Relaxed structures from a DFT study of TiCl4 adsorbed on Al-terminated γ-TiAl(110) precovered with 17.5 Al per nm²

They can include metastable forms and reference structures, such as a clean host or a free molecule. Learned potentials proposed many of the starting structures, and made any amorphous part.

A slab (Al72Cl4Ti37), relaxed in rev-vdW-DF2 with the first 48 atoms held:
113
Lattice="12.1905 0 0 -4.0635 11.2331 0 0 0 30" pbc="T T F"
Al 0 1.404 6
Al 4.064 1.404 6
Al 8.127 1.404 6
Al 0 4.212 6
Al 4.064 4.212 6
Al 8.127 4.212 6
Al 0 7.021 6
Al 4.064 7.021 6
Al 8.127 7.021 6
Al 0 9.829 6
Al 4.064 9.829 6
Al 8.127 9.829 6
Ti 2.032 0 7.404
Ti 6.095 0 7.404
Ti 10.159 0 7.404
Ti 2.032 2.808 7.404
Ti 6.095 2.808 7.404
Ti 10.159 2.808 7.404
Ti -2.032 5.617 7.404
Ti 2.032 5.617 7.404
Ti 6.095 5.617 7.404
Ti -2.032 8.425 7.404
Ti 2.032 8.425 7.404
Ti 6.095 8.425 7.404
Al 0 1.404 8.808
Al 4.064 1.404 8.808
Al 8.127 1.404 8.808
Al 0 4.212 8.808
Al 4.064 4.212 8.808
Al 8.127 4.212 8.808
Al 0 7.021 8.808
Al 4.064 7.021 8.808
Al 8.127 7.021 8.808
Al 0 9.829 8.808
Al 4.064 9.829 8.808
Al 8.127 9.829 8.808
Ti 2.032 0 10.212
Ti 6.095 0 10.212
Ti 10.159 0 10.212
Ti 2.032 2.808 10.212
Ti 6.095 2.808 10.212
Ti 10.159 2.808 10.212
Ti -2.032 5.617 10.212
Ti 2.032 5.617 10.212
Ti 6.095 5.617 10.212
Ti -2.032 8.425 10.212
Ti 2.032 8.425 10.212
Ti 6.095 8.425 10.212
Al 0.001 1.403 11.624
Al 4.062 1.403 11.623
Al 8.129 1.403 11.623
Al 0.001 4.209 11.621
Al 4.063 4.21 11.619
Al 8.127 4.211 11.62
Al 0 7.023 11.619
Al 4.064 7.022 11.619
Al 8.126 7.023 11.621
Al -0.001 9.83 11.622
Al 4.065 9.83 11.622
Al 8.127 9.83 11.624
Ti 2.033 -0.001 13.02
Ti 6.096 0.001 13.009
Ti 10.158 0 13.025
Ti 2.034 2.807 13.019
Ti 6.094 2.805 13.01
Ti 10.16 2.808 13.017
Ti -2.031 5.617 12.999
Ti 2.034 5.619 13.003
Ti 6.091 5.613 13.004
Ti -2.033 8.426 13.016
Ti 2.034 8.428 13.008
Ti 6.095 8.424 13.015
Al -0.001 1.403 14.401
Al 4.061 1.402 14.42
Al 8.125 1.404 14.418
Al 0.003 4.218 14.41
Al 4.06 4.211 14.416
Al 8.127 4.211 14.409
Al 0 7.024 14.409
Al 4.065 7.02 14.412
Al 8.126 7.015 14.411
Al -0.002 9.832 14.416
Al 4.062 9.828 14.418
Al 8.123 9.829 14.404
Al -2.03 5.624 15.831
Al 2.037 5.62 15.841
Al 6.093 5.606 15.848
Al 2.033 0.004 15.886
Al 2.034 2.811 15.879
Al 6.091 2.804 15.855
Al 10.16 2.813 15.867
Al -2.029 8.433 15.872
Al 2.027 8.426 15.852
Al 6.094 8.414 15.863
Al 2.025 11.231 15.857
Al 6.09 11.229 15.879
Al -0.03 1.417 17.33
Al 4.071 1.407 17.339
Al 8.107 1.401 17.324
Al 0.011 4.248 17.287
Al 4.063 4.216 17.333
Al 8.127 4.203 17.327
Al 0.002 7.03 17.324
Al 4.058 7.018 17.329
Al 8.142 6.991 17.296
Al 0.007 9.833 17.335
Al 4.046 9.822 17.324
Al 8.091 9.81 17.331
Cl 6.86 9.561 19.835
Cl 11.263 1.715 19.902
Ti 10.294 0.073 21.098
Cl 8.105 0.304 21.051
Cl 7.081 11.174 23.114

A slab (Al72Cl4Ti37, net moment 0.7 μB), relaxed in rev-vdW-DF2 with the first 48 atoms held:
113
Lattice="12.1905 0 0 -4.0635 11.2331 0 0 0 30" pbc="T T F"
Al 0 1.404 6
Al 4.064 1.404 6
Al 8.127 1.404 6
Al 0 4.212 6
Al 4.064 4.212 6
Al 8.127 4.212 6
Al 0 7.021 6
Al 4.064 7.021 6
Al 8.127 7.021 6
Al 0 9.829 6
Al 4.064 9.829 6
Al 8.127 9.829 6
Ti 2.032 0 7.404
Ti 6.095 0 7.404
Ti 10.159 0 7.404
Ti 2.032 2.808 7.404
Ti 6.095 2.808 7.404
Ti 10.159 2.808 7.404
Ti -2.032 5.617 7.404
Ti 2.032 5.617 7.404
Ti 6.095 5.617 7.404
Ti -2.032 8.425 7.404
Ti 2.032 8.425 7.404
Ti 6.095 8.425 7.404
Al 0 1.404 8.808
Al 4.064 1.404 8.808
Al 8.127 1.404 8.808
Al 0 4.212 8.808
Al 4.064 4.212 8.808
Al 8.127 4.212 8.808
Al 0 7.021 8.808
Al 4.064 7.021 8.808
Al 8.127 7.021 8.808
Al 0 9.829 8.808
Al 4.064 9.829 8.808
Al 8.127 9.829 8.808
Ti 2.032 0 10.212
Ti 6.095 0 10.212
Ti 10.159 0 10.212
Ti 2.032 2.808 10.212
Ti 6.095 2.808 10.212
Ti 10.159 2.808 10.212
Ti -2.032 5.617 10.212
Ti 2.032 5.617 10.212
Ti 6.095 5.617 10.212
Ti -2.032 8.425 10.212
Ti 2.032 8.425 10.212
Ti 6.095 8.425 10.212
Al 0.001 1.407 11.616
Al 4.062 1.408 11.619
Al 8.129 1.406 11.616
Al 0.002 4.215 11.623
Al 4.063 4.217 11.627
Al 8.125 4.216 11.623
Al 0.003 7.017 11.625
Al 4.065 7.018 11.627
Al 8.125 7.019 11.627
Al -0.002 9.825 11.617
Al 4.065 9.824 11.622
Al 8.127 9.824 11.619
Ti 6.092 0 12.988
Ti 10.169 0.004 12.996
Ti 2.027 2.807 13.013
Ti 6.099 2.808 13.009
Ti 10.159 2.814 13.005
Ti -2.031 5.617 13.009
Ti 2.033 5.616 13.038
Ti 6.094 5.615 13.043
Ti -2.028 8.418 13.009
Ti 2.027 8.425 13.018
Ti 6.099 8.426 13.027
Ti -2.037 11.229 12.999
Al 0.004 1.407 14.41
Al 4.059 1.396 14.402
Al 8.131 1.407 14.396
Al 0.002 4.213 14.417
Al 4.068 4.204 14.39
Al 8.13 4.216 14.418
Al 0.003 7.015 14.425
Al 4.06 7.026 14.377
Al 8.127 7.022 14.419
Al -0.003 9.826 14.404
Al 4.066 9.842 14.4
Al 8.128 9.829 14.415
Al 6.09 0.001 15.814
Al 10.171 0.026 15.831
Al 6.109 2.81 15.845
Al 10.166 2.825 15.849
Al -2.038 11.217 15.838
Al 2.02 2.785 15.87
Al -2.024 5.62 15.859
Al 2.033 5.592 15.91
Al 6.092 5.629 15.909
Al -2.028 8.419 15.858
Al 2.021 8.425 15.87
Al 6.1 8.458 15.894
Al -0.002 1.401 17.332
Al 4.053 1.353 17.279
Al 8.133 1.431 17.312
Al 4.131 4.142 17.312
Al -0.01 4.204 17.34
Al 8.15 4.221 17.329
Al -0.014 7.013 17.341
Al 8.146 7.029 17.339
Al 4.021 7.061 17.277
Al -0.004 9.814 17.323
Al 8.136 9.838 17.332
Al 4.064 9.905 17.258
Cl 5.242 4.117 19.648
Cl 3.711 7.169 19.725
Cl 7.24 7.045 20.636
Ti 5.302 6.007 20.951
Cl 4.636 5.59 23.007

A slab (Al72Cl4Ti37), relaxed in rev-vdW-DF2 with the first 48 atoms held:
113
Lattice="12.1905 0 0 -4.0635 11.2331 0 0 0 30" pbc="T T F"
Al 0 1.404 6
Al 4.064 1.404 6
Al 8.127 1.404 6
Al 0 4.212 6
Al 4.064 4.212 6
Al 8.127 4.212 6
Al 0 7.021 6
Al 4.064 7.021 6
Al 8.127 7.021 6
Al 0 9.829 6
Al 4.064 9.829 6
Al 8.127 9.829 6
Ti 2.032 0 7.404
Ti 6.095 0 7.404
Ti 10.159 0 7.404
Ti 2.032 2.808 7.404
Ti 6.095 2.808 7.404
Ti 10.159 2.808 7.404
Ti -2.032 5.617 7.404
Ti 2.032 5.617 7.404
Ti 6.095 5.617 7.404
Ti -2.032 8.425 7.404
Ti 2.032 8.425 7.404
Ti 6.095 8.425 7.404
Al 0 1.404 8.808
Al 4.064 1.404 8.808
Al 8.127 1.404 8.808
Al 0 4.212 8.808
Al 4.064 4.212 8.808
Al 8.127 4.212 8.808
Al 0 7.021 8.808
Al 4.064 7.021 8.808
Al 8.127 7.021 8.808
Al 0 9.829 8.808
Al 4.064 9.829 8.808
Al 8.127 9.829 8.808
Ti 2.032 0 10.212
Ti 6.095 0 10.212
Ti 10.159 0 10.212
Ti 2.032 2.808 10.212
Ti 6.095 2.808 10.212
Ti 10.159 2.808 10.212
Ti -2.032 5.617 10.212
Ti 2.032 5.617 10.212
Ti 6.095 5.617 10.212
Ti -2.032 8.425 10.212
Ti 2.032 8.425 10.212
Ti 6.095 8.425 10.212
Al 0.001 1.403 11.624
Al 4.062 1.403 11.622
Al 8.129 1.403 11.622
Al 0.001 4.209 11.621
Al 4.062 4.21 11.619
Al 8.127 4.211 11.62
Al 0 7.023 11.619
Al 4.064 7.022 11.619
Al 8.126 7.023 11.621
Al -0.001 9.83 11.622
Al 4.066 9.83 11.622
Al 8.127 9.83 11.624
Ti 2.033 -0.001 13.019
Ti 6.095 0 13.009
Ti 10.159 0 13.025
Ti 2.033 2.807 13.018
Ti 6.094 2.805 13.008
Ti 10.16 2.807 13.016
Ti -2.03 5.617 12.998
Ti 2.034 5.619 13.004
Ti 6.09 5.613 13.004
Ti -2.032 8.426 13.017
Ti 2.034 8.428 13.009
Ti 6.095 8.424 13.016
Al -0.001 1.403 14.404
Al 4.061 1.401 14.418
Al 8.125 1.404 14.416
Al 0.003 4.217 14.411
Al 4.06 4.21 14.415
Al 8.127 4.211 14.407
Al 0 7.024 14.41
Al 4.064 7.02 14.413
Al 8.126 7.015 14.411
Al -0.002 9.832 14.417
Al 4.062 9.828 14.418
Al 8.124 9.829 14.403
Al -2.029 5.623 15.831
Al 2.036 5.619 15.843
Al 6.092 5.607 15.847
Al 2.034 0.005 15.884
Al 2.035 2.811 15.877
Al 6.09 2.803 15.853
Al 10.159 2.812 15.863
Al -2.029 8.433 15.875
Al 2.027 8.424 15.853
Al 6.095 8.414 15.866
Al 2.025 11.23 15.856
Al 6.09 11.23 15.878
Al -0.034 1.42 17.334
Al 4.071 1.406 17.338
Al 8.107 1.402 17.322
Al 0.012 4.242 17.293
Al 4.064 4.215 17.332
Al 8.126 4.203 17.325
Al 0.002 7.027 17.325
Al 4.059 7.018 17.331
Al 8.142 6.989 17.294
Al 0.007 9.832 17.336
Al 4.045 9.823 17.323
Al 8.093 9.815 17.333
Cl 11.01 1.699 19.868
Cl 6.971 9.52 19.88
Cl 3.955 11.204 21.046
Ti 6.156 11.224 21.093
Cl 11.069 0.003 23.113

A slab (Al72Cl4Ti37, net moment 0.8 μB), relaxed in rev-vdW-DF2 with the first 48 atoms held:
113
Lattice="12.1905 0 0 -4.0635 11.2331 0 0 0 30" pbc="T T F"
Al 0 1.404 6
Al 4.064 1.404 6
Al 8.127 1.404 6
Al 0 4.212 6
Al 4.064 4.212 6
Al 8.127 4.212 6
Al 0 7.021 6
Al 4.064 7.021 6
Al 8.127 7.021 6
Al 0 9.829 6
Al 4.064 9.829 6
Al 8.127 9.829 6
Ti 2.032 0 7.404
Ti 6.095 0 7.404
Ti 10.159 0 7.404
Ti 2.032 2.808 7.404
Ti 6.095 2.808 7.404
Ti 10.159 2.808 7.404
Ti -2.032 5.617 7.404
Ti 2.032 5.617 7.404
Ti 6.095 5.617 7.404
Ti -2.032 8.425 7.404
Ti 2.032 8.425 7.404
Ti 6.095 8.425 7.404
Al 0 1.404 8.808
Al 4.064 1.404 8.808
Al 8.127 1.404 8.808
Al 0 4.212 8.808
Al 4.064 4.212 8.808
Al 8.127 4.212 8.808
Al 0 7.021 8.808
Al 4.064 7.021 8.808
Al 8.127 7.021 8.808
Al 0 9.829 8.808
Al 4.064 9.829 8.808
Al 8.127 9.829 8.808
Ti 2.032 0 10.212
Ti 6.095 0 10.212
Ti 10.159 0 10.212
Ti 2.032 2.808 10.212
Ti 6.095 2.808 10.212
Ti 10.159 2.808 10.212
Ti -2.032 5.617 10.212
Ti 2.032 5.617 10.212
Ti 6.095 5.617 10.212
Ti -2.032 8.425 10.212
Ti 2.032 8.425 10.212
Ti 6.095 8.425 10.212
Al 0.001 1.402 11.623
Al 4.064 1.4 11.627
Al 8.124 1.4 11.623
Al -0.001 4.208 11.616
Al 4.065 4.21 11.619
Al 8.126 4.21 11.616
Al -0.001 7.026 11.621
Al 4.064 7.026 11.62
Al 8.127 7.023 11.617
Al 0 9.832 11.627
Al 4.061 9.83 11.627
Al 8.131 9.832 11.624
Ti 2.031 0.002 13.037
Ti 6.093 0 13.045
Ti 10.159 -0.001 13.009
Ti 2.03 2.808 13.011
Ti 6.101 2.81 13.011
Ti 10.153 2.801 13.005
Ti 2.033 5.616 12.991
Ti 6.1 5.622 12.998
Ti 10.154 5.611 12.996
Ti -2.038 8.423 13.019
Ti 2.032 8.424 13.025
Ti 6.103 8.432 13.008
Al 0 1.402 14.414
Al 4.071 1.412 14.388
Al 8.127 1.402 14.422
Al -0.002 4.205 14.4
Al 4.068 4.221 14.402
Al 8.127 4.213 14.406
Al -0.004 7.007 14.402
Al 4.065 7.025 14.406
Al 8.127 7.019 14.41
Al -0.008 9.824 14.376
Al 4.064 9.83 14.417
Al 8.13 9.832 14.426
Al 10.16 2.795 15.849
Al 2.035 5.61 15.813
Al 6.101 5.635 15.839
Al 10.15 5.594 15.832
Al 2.031 0.003 15.904
Al 6.09 0.005 15.909
Al 2.022 2.809 15.869
Al 6.11 2.828 15.851
Al -2.046 8.399 15.868
Al 2.035 8.412 15.893
Al 6.101 8.433 15.857
Al 6.1 11.231 15.859
Al -0.013 1.395 17.337
Al 8.146 1.411 17.334
Al 4.132 1.474 17.309
Al -0.003 4.188 17.319
Al 8.131 4.214 17.326
Al 4.052 4.265 17.277
Al 0.003 6.947 17.26
Al 4.071 7.036 17.322
Al 8.126 7.012 17.331
Al -0.057 9.783 17.273
Al 4.081 9.836 17.34
Al 8.112 9.821 17.341
Cl 5.194 1.487 19.649
Cl -0.497 9.713 19.697
Cl 3.027 9.717 20.617
Ti 1.124 10.816 20.942
Cl 4.514 0.001 22.997

A slab (Al72Cl4Ti37), relaxed in rev-vdW-DF2 with the first 48 atoms held:
113
Lattice="12.1905 0 0 -4.0635 11.2331 0 0 0 30" pbc="T T F"
Al 0 1.404 6
Al 4.064 1.404 6
Al 8.127 1.404 6
Al 0 4.212 6
Al 4.064 4.212 6
Al 8.127 4.212 6
Al 0 7.021 6
Al 4.064 7.021 6
Al 8.127 7.021 6
Al 0 9.829 6
Al 4.064 9.829 6
Al 8.127 9.829 6
Ti 2.032 0 7.404
Ti 6.095 0 7.404
Ti 10.159 0 7.404
Ti 2.032 2.808 7.404
Ti 6.095 2.808 7.404
Ti 10.159 2.808 7.404
Ti -2.032 5.617 7.404
Ti 2.032 5.617 7.404
Ti 6.095 5.617 7.404
Ti -2.032 8.425 7.404
Ti 2.032 8.425 7.404
Ti 6.095 8.425 7.404
Al 0 1.404 8.808
Al 4.064 1.404 8.808
Al 8.127 1.404 8.808
Al 0 4.212 8.808
Al 4.064 4.212 8.808
Al 8.127 4.212 8.808
Al 0 7.021 8.808
Al 4.064 7.021 8.808
Al 8.127 7.021 8.808
Al 0 9.829 8.808
Al 4.064 9.829 8.808
Al 8.127 9.829 8.808
Ti 2.032 0 10.212
Ti 6.095 0 10.212
Ti 10.159 0 10.212
Ti 2.032 2.808 10.212
Ti 6.095 2.808 10.212
Ti 10.159 2.808 10.212
Ti -2.032 5.617 10.212
Ti 2.032 5.617 10.212
Ti 6.095 5.617 10.212
Ti -2.032 8.425 10.212
Ti 2.032 8.425 10.212
Ti 6.095 8.425 10.212
Al -0.003 1.407 11.625
Al 4.067 1.41 11.631
Al 8.126 1.405 11.623
Al -0.002 4.21 11.624
Al 4.067 4.207 11.631
Al 8.129 4.211 11.623
Al 0.003 7.018 11.618
Al 4.059 7.014 11.618
Al 8.127 7.018 11.617
Al 0.005 9.836 11.617
Al 4.059 9.835 11.619
Al 8.126 9.832 11.615
Ti 2.03 0.003 13.001
Ti 6.098 0.005 13.036
Ti 2.023 2.808 13.026
Ti 6.114 2.811 13.04
Ti 10.153 2.808 13.034
Ti 2.028 5.611 13.018
Ti 6.106 5.613 13.022
Ti 10.155 5.62 13.017
Ti -2.019 8.434 12.987
Ti 2.03 8.425 12.998
Ti 6.083 8.423 12.983
Ti 6.09 11.226 13.021
Al 0.004 1.398 14.418
Al 4.058 1.413 14.424
Al 8.133 1.4 14.374
Al -0.01 4.215 14.391
Al 4.061 4.206 14.409
Al 8.129 4.219 14.393
Al 0.003 7.027 14.41
Al 4.05 7.007 14.408
Al 8.129 7.036 14.377
Al 0.01 9.838 14.409
Al 4.056 9.816 14.411
Al 8.129 9.827 14.389
Al 2.039 0.038 15.834
Al 10.155 2.802 15.85
Al 6.082 5.606 15.847
Al -2.032 5.668 15.832
Al 2.021 8.395 15.833
Al 6.085 8.409 15.803
Al -2.015 8.476 15.817
Al 2.017 2.836 15.922
Al 6.105 2.776 15.891
Al 2.02 5.592 15.905
Al 2.033 11.199 15.916
Al 6.103 11.203 15.866
Al 8.13 4.306 17.18
Al 0.018 1.386 17.286
Al 4.048 1.394 17.338
Al 4.087 4.196 17.347
Al -0.002 7.039 17.307
Al 4.062 6.988 17.332
Al 8.131 7.114 17.274
Al 4.06 9.737 17.282
Al -0.011 9.828 17.333
Al 8.14 9.847 17.321
Al 8.223 1.336 17.371
Al -0.243 4.218 17.463
Cl -1.307 4.059 19.599
Cl 8.804 1.429 19.658
Ti 8.404 3.839 19.759
Cl 6.181 3.449 19.859
Cl 8.391 5.731 20.942
